Relaxed structures from a DFT study of interstitial Zr at the 90° Shockley partial in Si (Fd-3m)

They can include metastable forms and reference structures, such as a clean host or a free molecule. Learned potentials proposed many of the starting structures, and made any amorphous part.

The defect in the dipole's cell (Si576Zr, charge +2), relaxed in r2SCAN:
577
Lattice="18.8433 -18.9121 -0.0004 21.0148 18.9121 -0.0003 0 0 15.3992" pbc="T T T"
Si 16.473 -12.978 0.037
Si 23.089 -12.993 0.042
Si 18.687 -12.196 0.035
Si 25.261 -12.16 0.036
Si 11.935 -9.84 0.027
Si 7.475 -6.654 0.049
Si 9.705 -5.787 0.044
Si 30.82 3.394 0.007
Si 30.737 5.811 0.041
Si 32.974 6.672 0.036
Si 26.259 9.051 0.005
Si 28.495 9.858 0.029
Si 15.161 12.188 0.028
Si 21.754 12.211 0.035
Si 17.34 13.004 0.035
Si 23.97 12.996 0.046
Si 21.019 -16.153 0.095
Si 16.601 -15.336 0.073
Si 9.694 -3.371 0.066
Si 5.069 -2.75 0.105
Si 31.719 -2.751 0.101
Si 35.412 2.765 0.054
Si 8.651 2.897 0.127
Si 4.351 3.567 0.098
Si 17.248 15.356 0.076
Si 23.874 15.356 0.087
Si 19.427 16.16 0.089
Si 37.981 -0.394 0.174
Si 2.491 0.402 0.185
Si 35.734 0.415 0.193
Si 4.746 -0.394 0.256
Si 31.353 -0.401 0.315
Si 9.092 0.619 0.531
Si 11.36 0.63 1.424
Si 28.745 -0.866 1.683
Si 15.736 -0.394 1.692
Si 24.617 0.395 1.709
Si 26.33 -3.667 1.829
Si 13.144 -3.471 1.823
Si 19.881 -3.544 1.831
Si 28.561 -3.126 1.843
Si 15.443 -2.739 1.82
Si 22.115 -2.744 1.825
Si 22.365 -0.393 1.762
Si 17.996 0.4 1.757
Zr 29.85 1.335 1.826
Si 18.28 2.749 1.817
Si 24.944 2.729 1.83
Si 11.778 2.912 1.784
Si 27.255 3.462 1.838
Si 13.992 3.6 1.803
Si 20.517 3.553 1.832
Si 14.054 5.938 1.843
Si 21.935 -9.859 1.919
Si 15.302 -9.824 1.926
Si 28.52 -9.796 1.867
Si 24.129 -9.065 1.911
Si 17.533 -9.049 1.916
Si 30.733 -6.782 1.864
Si 17.554 -6.688 1.876
Si 24.125 -6.731 1.874
Si 26.326 -5.989 1.857
Si 13.083 -5.852 1.877
Si 19.785 -5.902 1.869
Si 32.897 -5.935 1.943
Si 20.627 5.912 1.869
Si 27.351 5.858 1.889
Si 16.256 6.715 1.865
Si 22.86 6.702 1.88
Si 9.689 6.8 1.861
Si 16.276 9.061 1.903
Si 22.896 9.064 1.917
Si 11.903 9.812 1.866
Si 25.129 9.844 1.93
Si 18.474 9.859 1.914
Si 17.712 -16.143 2.014
Si 19.907 -15.351 2.013
Si 13.118 -12.978 1.973
Si 19.79 -12.998 1.968
Si 15.349 -12.19 1.961
Si 21.986 -12.209 1.962
Si 10.818 -9.023 1.954
Si 10.826 -6.618 1.957
Si 6.318 -5.888 1.979
Si 32.822 -3.585 1.987
Si 6.246 -3.515 2.017
Si 34.982 -2.765 2.006
Si 8.466 -2.649 2.027
Si 5.446 2.767 2.034
Si 32.125 2.779 2.043
Si 34.338 3.576 1.997
Si 7.573 3.66 2.039
Si 7.511 5.992 1.968
Si 29.601 6.634 1.95
Si 29.613 9.041 1.954
Si 18.439 12.213 1.954
Si 25.108 12.216 1.965
Si 20.639 13.002 1.965
Si 20.538 15.357 2.008
Si 22.735 16.149 2.019
Si 1.425 -0.402 2.104
Si 34.674 -0.413 2.136
Si 39.035 0.411 2.096
Si 5.811 0.42 2.206
Si 32.408 0.356 2.314
Si 8.09 -0.311 2.39
Si 12.372 -0.303 3.418
Si 27.779 0.264 3.616
Si 14.665 0.409 3.592
Si 12.022 -2.645 3.74
Si 19.062 -0.399 3.692
Si 25.551 -0.432 3.659
Si 21.314 0.409 3.703
Si 14.997 2.752 3.72
Si 17.217 3.547 3.745
Si 10.778 3.76 3.734
Si 18.636 -9.843 3.848
Si 25.221 -9.834 3.841
Si 20.849 -9.057 3.84
Si 27.419 -9.062 3.798
Si 14.171 -9.048 3.847
Si 14.193 -6.666 3.807
Si 20.864 -6.7 3.802
Si 27.412 -6.745 3.787
Si 29.639 -6.091 3.795
Si 16.447 -5.902 3.796
Si 23.076 -5.908 3.796
Si 29.649 -3.792 3.797
Si 23.153 -3.555 3.763
Si 16.541 -3.539 3.752
Si 18.8 -2.751 3.754
Si 25.368 -2.783 3.752
Si 28.303 2.62 3.817
Si 21.598 2.758 3.754
Si 23.861 3.55 3.763
Si 17.321 5.904 3.785
Si 23.966 5.911 3.8
Si 10.782 6.065 3.773
Si 13 6.744 3.772
Si 19.536 6.704 3.797
Si 26.222 6.67 3.815
Si 13.001 9.064 3.792
Si 19.568 9.062 3.834
Si 26.257 9.055 3.848
Si 15.189 9.861 3.826
Si 21.784 9.851 3.846
Si 21.018 -16.155 3.947
Si 16.591 -15.34 3.938
Si 16.468 -12.983 3.896
Si 23.086 -12.997 3.894
Si 18.682 -12.201 3.888
Si 25.259 -12.165 3.888
Si 11.929 -9.846 3.878
Si 7.476 -6.655 3.898
Si 9.705 -5.787 3.894
Si 9.695 -3.371 3.915
Si 31.745 -2.828 3.925
Si 30.757 3.391 3.925
Si 4.349 3.564 3.949
Si 30.711 5.813 3.886
Si 32.958 6.662 3.897
Si 28.495 9.857 3.88
Si 15.153 12.203 3.865
Si 21.754 12.211 3.885
Si 17.335 13.008 3.881
Si 23.97 12.995 3.895
Si 17.237 15.361 3.933
Si 23.874 15.355 3.937
Si 19.418 16.16 3.937
Si 5.069 -2.751 3.954
Si 37.95 -0.396 4.015
Si 2.49 0.4 4.036
Si 35.4 2.761 3.967
Si 8.653 2.897 3.976
Si 4.746 -0.395 4.106
Si 35.685 0.405 4.074
Si 31.234 -0.541 4.288
Si 9.096 0.619 4.38
Si 28.994 -0.632 5.344
Si 11.363 0.631 5.274
Si 15.736 -0.393 5.544
Si 22.347 -0.393 5.643
Si 17.995 0.401 5.612
Si 24.587 0.405 5.618
Si 11.78 2.913 5.633
Si 28.52 -9.803 5.72
Si 30.738 -6.804 5.727
Si 17.549 -6.693 5.728
Si 24.15 -6.704 5.724
Si 13.083 -5.851 5.728
Si 19.78 -5.905 5.723
Si 26.357 -5.94 5.706
Si 26.406 -3.604 5.677
Si 13.144 -3.471 5.673
Si 19.876 -3.546 5.687
Si 28.624 -2.923 5.674
Si 15.442 -2.739 5.671
Si 22.107 -2.745 5.687
Si 24.946 2.745 5.687
Si 18.28 2.75 5.668
Si 27.244 3.511 5.746
Si 13.993 3.601 5.653
Si 20.517 3.554 5.684
Si 14.054 5.94 5.693
Si 20.627 5.913 5.719
Si 27.336 5.885 5.744
Si 16.256 6.718 5.712
Si 22.86 6.702 5.731
Si 9.689 6.794 5.712
Si 16.274 9.066 5.747
Si 11.906 9.796 5.722
Si 13.1 -13.009 5.828
Si 19.793 -12.995 5.819
Si 15.327 -12.204 5.813
Si 21.99 -12.202 5.812
Si 15.295 -9.835 5.777
Si 21.944 -9.849 5.769
Si 17.526 -9.055 5.767
Si 10.817 -9.022 5.806
Si 24.14 -9.046 5.761
Si 10.826 -6.617 5.807
Si 6.319 -5.888 5.829
Si 32.899 -5.949 5.795
Si 7.511 5.988 5.819
Si 29.598 6.633 5.814
Si 29.613 9.039 5.805
Si 22.897 9.064 5.767
Si 25.13 9.843 5.78
Si 18.474 9.86 5.762
Si 18.436 12.214 5.802
Si 25.108 12.215 5.814
Si 20.636 13.003 5.813
Si 17.715 -16.143 5.87
Si 19.909 -15.349 5.864
Si 32.833 -3.606 5.851
Si 6.247 -3.516 5.866
Si 34.979 -2.756 5.865
Si 8.467 -2.65 5.876
Si 1.414 -0.404 5.949
Si 39.017 0.408 5.939
Si 31.98 2.657 5.879
Si 5.447 2.765 5.883
Si 34.197 3.536 5.86
Si 7.574 3.658 5.889
Si 20.533 15.358 5.856
Si 22.732 16.148 5.867
Si 34.598 -0.414 6.011
Si 5.816 0.419 6.053
Si 8.093 -0.312 6.238
Si 32.305 0.316 6.176
Si 12.373 -0.302 7.27
Si 28.024 0.314 7.338
Si 14.665 0.41 7.445
Si 25.729 -0.406 7.475
Si 27.421 -9.056 7.647
Si 27.418 -6.737 7.633
Si 29.637 -6.063 7.634
Si 16.446 -5.9 7.647
Si 23.09 -5.893 7.644
Si 29.646 -3.76 7.612
Si 16.539 -3.538 7.604
Si 23.185 -3.538 7.608
Si 18.797 -2.749 7.608
Si 25.406 -2.748 7.592
Si 12.022 -2.644 7.59
Si 19.055 -0.397 7.552
Si 21.301 0.413 7.571
Si 28.408 2.651 7.62
Si 14.997 2.753 7.57
Si 21.597 2.761 7.609
Si 17.217 3.55 7.596
Si 23.86 3.554 7.621
Si 10.778 3.758 7.585
Si 17.319 5.909 7.634
Si 10.783 6.063 7.625
Si 13.001 6.739 7.625
Si 19.536 6.704 7.648
Si 13.003 9.058 7.649
Si 16.464 -12.986 7.742
Si 23.089 -12.994 7.743
Si 18.679 -12.2 7.736
Si 25.26 -12.162 7.737
Si 11.932 -9.842 7.729
Si 18.639 -9.841 7.696
Si 25.225 -9.829 7.69
Si 20.853 -9.051 7.689
Si 14.171 -9.044 7.697
Si 7.476 -6.654 7.748
Si 14.194 -6.664 7.658
Si 20.876 -6.693 7.651
Si 9.705 -5.786 7.744
Si 30.727 5.803 7.744
Si 23.965 5.915 7.654
Si 26.218 6.682 7.676
Si 32.956 6.672 7.746
Si 19.568 9.062 7.683
Si 26.255 9.061 7.704
Si 15.192 9.854 7.676
Si 21.784 9.85 7.696
Si 28.494 9.859 7.731
Si 15.158 12.192 7.716
Si 21.753 12.21 7.733
Si 17.338 13.006 7.732
Si 23.97 12.992 7.744
Si 21.022 -16.154 7.795
Si 16.57 -15.345 7.779
Si 9.695 -3.37 7.765
Si 31.768 -2.878 7.811
Si 5.069 -2.752 7.803
Si 35.373 2.76 7.792
Si 8.653 2.896 7.826
Si 30.735 3.39 7.759
Si 4.352 3.566 7.798
Si 17.24 15.357 7.782
Si 23.873 15.353 7.784
Si 19.418 16.162 7.787
Si 37.942 -0.394 7.865
Si 2.496 0.401 7.874
Si 35.677 0.402 7.913
Si 4.749 -0.396 7.95
Si 31.32 -0.604 8.2
Si 9.093 0.618 8.231
Si 11.36 0.63 9.124
Si 29.072 -0.625 9.168
Si 15.735 -0.392 9.398
Si 24.672 0.402 9.428
Si 26.425 -3.592 9.518
Si 13.143 -3.47 9.524
Si 19.889 -3.54 9.533
Si 28.64 -2.905 9.505
Si 15.441 -2.738 9.522
Si 22.124 -2.737 9.528
Si 22.407 -0.389 9.473
Si 17.993 0.402 9.47
Si 24.973 2.746 9.531
Si 18.28 2.752 9.52
Si 11.779 2.912 9.484
Si 27.272 3.485 9.543
Si 13.992 3.599 9.504
Si 20.518 3.555 9.537
Si 14.055 5.937 9.545
Si 15.299 -9.832 9.625
Si 21.948 -9.844 9.618
Si 28.521 -9.799 9.569
Si 17.53 -9.051 9.616
Si 24.143 -9.04 9.61
Si 30.737 -6.787 9.568
Si 17.556 -6.689 9.576
Si 24.159 -6.697 9.572
Si 13.082 -5.85 9.578
Si 19.787 -5.899 9.57
Si 26.364 -5.929 9.552
Si 20.627 5.914 9.571
Si 27.345 5.864 9.589
Si 16.255 6.72 9.564
Si 22.86 6.701 9.585
Si 9.689 6.798 9.561
Si 16.274 9.068 9.602
Si 22.896 9.064 9.619
Si 11.903 9.809 9.57
Si 25.129 9.844 9.635
Si 18.475 9.857 9.613
Si 17.715 -16.14 9.707
Si 19.909 -15.346 9.709
Si 13.104 -13.007 9.671
Si 19.796 -12.992 9.665
Si 15.33 -12.201 9.66
Si 21.992 -12.198 9.66
Si 10.816 -9.019 9.654
Si 10.826 -6.616 9.657
Si 32.913 -5.972 9.656
Si 6.318 -5.889 9.68
Si 32.859 -3.642 9.719
Si 6.246 -3.516 9.716
Si 34.991 -2.756 9.718
Si 8.466 -2.65 9.726
Si 31.981 2.664 9.704
Si 5.447 2.766 9.732
Si 34.199 3.535 9.7
Si 7.574 3.659 9.738
Si 7.512 5.991 9.668
Si 29.6 6.637 9.655
Si 29.613 9.04 9.655
Si 18.439 12.21 9.651
Si 25.107 12.216 9.667
Si 20.638 13.002 9.662
Si 20.536 15.356 9.704
Si 22.735 16.147 9.715
Si 1.43 -0.403 9.788
Si 39.045 0.414 9.768
Si 34.632 -0.409 9.871
Si 5.81 0.419 9.903
Si 8.089 -0.312 10.089
Si 32.351 0.327 10.051
Si 12.368 -0.303 11.12
Si 28.068 0.3 11.175
Si 25.765 -0.404 11.322
Si 14.659 0.409 11.294
Si 25.415 -2.743 11.431
Si 12.02 -2.645 11.44
Si 19.081 -0.397 11.396
Si 21.343 0.408 11.407
Si 28.431 2.642 11.439
Si 14.996 2.752 11.421
Si 17.215 3.55 11.446
Si 10.777 3.759 11.434
Si 18.644 -9.836 11.544
Si 25.227 -9.825 11.539
Si 14.174 -9.041 11.545
Si 20.857 -9.046 11.537
Si 27.423 -9.049 11.495
Si 14.197 -6.661 11.506
Si 20.881 -6.688 11.499
Si 27.423 -6.729 11.479
Si 29.641 -6.048 11.481
Si 16.45 -5.898 11.495
Si 23.095 -5.888 11.491
Si 29.654 -3.742 11.45
Si 16.545 -3.535 11.452
Si 23.193 -3.532 11.454
Si 18.806 -2.747 11.453
Si 21.607 2.758 11.458
Si 23.871 3.545 11.46
Si 17.319 5.908 11.485
Si 23.971 5.907 11.504
Si 10.782 6.064 11.474
Si 13 6.744 11.474
Si 19.535 6.705 11.499
Si 26.227 6.668 11.517
Si 13.002 9.065 11.495
Si 19.568 9.063 11.535
Si 15.193 9.854 11.537
Si 21.784 9.852 11.547
Si 21.021 -16.153 11.641
Si 16.586 -15.336 11.623
Si 16.474 -12.979 11.587
Si 23.089 -12.992 11.592
Si 18.687 -12.195 11.583
Si 25.261 -12.159 11.586
Si 11.936 -9.839 11.576
Si 7.475 -6.656 11.6
Si 9.704 -5.787 11.594
Si 9.693 -3.371 11.616
Si 35.396 2.77 11.623
Si 30.754 3.4 11.588
Si 4.352 3.567 11.646
Si 30.734 5.809 11.584
Si 32.963 6.678 11.588
Si 26.259 9.052 11.556
Si 28.496 9.856 11.581
Si 15.161 12.192 11.585
Si 21.753 12.212 11.584
Si 17.342 13 11.582
Si 23.969 12.995 11.596
Si 17.247 15.349 11.63
Si 23.873 15.355 11.635
Si 19.425 16.16 11.636
Si 31.782 -2.874 11.656
Si 5.069 -2.751 11.653
Si 37.997 -0.391 11.697
Si 2.488 0.401 11.728
Si 35.766 0.422 11.726
Si 8.652 2.897 11.676
Si 4.744 -0.395 11.803
Si 31.376 -0.594 12.065
Si 9.091 0.619 12.081
Si 29.115 -0.623 13.028
Si 11.358 0.63 12.975
Si 15.735 -0.393 13.241
Si 28.633 -2.897 13.347
Si 22.422 -0.393 13.328
Si 17.995 0.401 13.305
Si 24.702 0.387 13.281
Si 11.777 2.912 13.334
Si 27.266 3.478 13.338
Si 28.521 -9.796 13.416
Si 30.737 -6.781 13.415
Si 17.557 -6.685 13.424
Si 24.159 -6.696 13.42
Si 13.083 -5.851 13.426
Si 19.789 -5.898 13.418
Si 26.364 -5.927 13.399
Si 26.42 -3.589 13.361
Si 13.143 -3.471 13.372
Si 19.891 -3.539 13.382
Si 15.442 -2.739 13.369
Si 22.128 -2.739 13.375
Si 24.967 2.733 13.384
Si 18.28 2.751 13.367
Si 13.991 3.6 13.353
Si 20.518 3.555 13.381
Si 14.053 5.939 13.394
Si 20.627 5.913 13.419
Si 27.352 5.862 13.443
Si 16.255 6.715 13.415
Si 22.861 6.701 13.43
Si 9.689 6.799 13.41
Si 11.904 9.814 13.418
Si 13.12 -12.99 13.512
Si 19.797 -12.991 13.515
Si 15.343 -12.191 13.506
Si 21.993 -12.197 13.51
Si 15.304 -9.824 13.473
Si 21.949 -9.844 13.467
Si 10.819 -9.021 13.503
Si 17.534 -9.046 13.464
Si 24.144 -9.039 13.458
Si 10.826 -6.617 13.507
Si 6.318 -5.888 13.529
Si 32.906 -5.945 13.519
Si 32.035 2.674 13.504
Si 34.233 3.56 13.533
Si 7.512 5.991 13.517
Si 29.609 6.63 13.5
Si 29.615 9.037 13.507
Si 16.277 9.06 13.454
Si 22.897 9.064 13.468
Si 25.13 9.841 13.483
Si 18.475 9.858 13.465
Si 18.441 12.211 13.504
Si 25.108 12.214 13.517
Si 20.639 13.003 13.514
Si 17.722 -16.14 13.553
Si 19.915 -15.346 13.558
Si 32.836 -3.603 13.594
Si 6.245 -3.515 13.566
Si 34.992 -2.763 13.559
Si 8.465 -2.65 13.576
Si 39.037 0.413 13.634
Si 5.445 2.767 13.582
Si 7.573 3.66 13.588
Si 20.539 15.358 13.555
Si 22.737 16.15 13.568
Si 1.426 -0.402 13.65
Si 34.744 -0.406 13.658
Si 5.809 0.42 13.753
Si 32.531 0.373 13.82
Si 8.088 -0.312 13.939
Si 12.371 -0.303 14.968
Si 28.113 0.255 15.047
Si 14.664 0.409 15.141
Si 19.064 -0.398 15.235
Si 25.767 -0.41 15.207
Si 21.316 0.409 15.238
Si 27.423 -9.049 15.343
Si 20.876 -6.691 15.348
Si 27.419 -6.728 15.327
Si 29.641 -6.046 15.329
Si 16.449 -5.9 15.344
Si 23.091 -5.894 15.341
Si 29.643 -3.735 15.287
Si 16.542 -3.537 15.3
Si 23.185 -3.536 15.305
Si 25.412 -2.755 15.285
Si 18.801 -2.75 15.3
Si 12.022 -2.645 15.289
Si 28.39 2.661 15.268
Si 14.996 2.752 15.269
Si 21.6 2.758 15.303
Si 17.216 3.547 15.295
Si 23.865 3.548 15.306
Si 10.776 3.76 15.284
Si 17.32 5.905 15.335
Si 10.781 6.065 15.323
Si 12.999 6.744 15.323
Si 19.536 6.704 15.347
Si 13.001 9.064 15.343
Si 18.642 -9.837 15.394
Si 25.226 -9.826 15.388
Si 14.175 -9.043 15.394
Si 20.855 -9.049 15.387
Si 14.195 -6.663 15.356
Si 23.967 5.91 15.351
Si 26.225 6.664 15.367
Si 19.569 9.062 15.385
Si 15.193 9.851 15.383
Si 21.784 9.852 15.396
